## antiperovskite Mn3RhN (Pm-3m), (310) surface
r2SCAN results
E_vac − EF: 3.9 eV

## sigma-phase Nb₂Al, (201) surface
r2SCAN results
E_vac − EF: 3.9 eV

## Ti5CN4 (R-3m), (10-17) surface
r2SCAN results
E_vac − EF: 2.9 eV

## trigonal Ir₂AlGe₂ (P3̄m1), (112̄0) surface
r2SCAN results
E_vac − EF: 4.9 eV

## hexagonal vanadium arsenide (P6₃/mmc), (111) surface
r2SCAN+rVV10 results
E_vac − EF: 4.8 eV

## tetragonal Ni₄Ir (I4/m), (101) surface
r2SCAN results
E_vac − EF: 4.6 eV

## Eu2Zn2As3 (C2/m), (20-3) surface
r2SCAN+rVV10 results
E_vac − EF: 3.6 eV

## monoclinic Tl₃PbBi (C2/m), (113̄) surface
r2SCAN+rVV10 results
E_vac − EF: 3.9 eV

## tetragonal Y₂MgGe₂ (P4/mbm), (100) surface
r2SCAN results
E_vac − EF: 3.9 eV

## orthorhombic Y₂Ir₂Al (Immm), (013) surface
LDA results
E_vac − EF: 3.8 eV

## WMo7 (R-3m), (01-12) surface
r2SCAN results
E_vac − EF: 4.6 eV

## rhombohedral LaMg₂Ni₉ (R3̄m), (112̄6) surface
r2SCAN results
E_vac − EF: 3.8 eV

## monoclinic Co₂Al₉ (P2₁/c), (111) surface, no spin
r2SCAN results
E_vac − EF: 4.1 eV

## Ag3BiSe4 (I-42m), (102) surface
r2SCAN+rVV10 results
E_vac − EF: 5.5 eV

## triclinic Ag₂C₃S₃ (P1̄), (111) surface
r2SCAN results
E_vac − EF: 5.1 eV

## tetragonal Ho₂Pd₂Pb (P4/mbm), (210) surface
r2SCAN results
E_vac − EF: 4.1 eV

## monoclinic La₃Pt₈Ga₃ (C2/m), (112) surface
r2SCAN+rVV10 results
E_vac − EF: 4.0 eV

## ThOsB4 (Cmmm), (221) surface
r2SCAN+rVV10 results
E_vac − EF: 3.7 eV

## monoclinic La₅B₂N₆ (C2/m), (111) surface
r2SCAN results
E_vac − EF: 1.7 eV

## rhombohedral Ge₅Te₆ (R3̄m), (0001) surface
r2SCAN results
E_vac − EF: 4.9 eV

## hexagonal Sc₅Pb₃ (P6₃/mcm), (0001) surface
r2SCAN+rVV10 results
E_vac − EF: 3.2 eV

## TiAuAl (P63/mmc), (0001) surface
r2SCAN results
E_vac − EF: 3.6 eV

## monoclinic Pd₅Si₂ (C2/c), (111) surface
r2SCAN results
E_vac − EF: 4.5 eV

## Zr2TcAl (Fm-3m), (331) surface
r2SCAN results
E_vac − EF: 3.9 eV